crystal & symmetry & case & functional & surface formation energy [J m⁻²] \\
\hline
(100)-oriented ordered Cd$_{0.5}$Zn$_{0.5}$S surface & No. 115 & 17.7 Å thick film & r2SCAN meta-GGA & 0.5 \\